DFT results

Bi2FeAlO6 in R3 by PBEsol (remark: not the ground state; doubtful) -> me* 3.84 m_e
Pb2HfTiO6 in No. 44 by PBEsol -> volume 13.1 Å³/atom
Ag2Cu3NiSn2 in No. 6 by r2SCAN (remark: doubtful: it includes the strain energy of another functional's geometry) -> heat of formation 0.08 eV/atom
Ba2TiVO6 in No. 123, +3% axial strain in the [001] direction by PBEsol -> electronic density of states near the Fermi level (within about 0.2 eV) 0.223 states/eV per atom, spin polarization ratio near the Fermi energy 45.94 %, maximum local spin moment 0.665 Bohr magnetons, strain-induced change in total energy 6.878 meV/atom, longitudinal stress in uniaxial tension (+) or compression (−) 6.126 GPa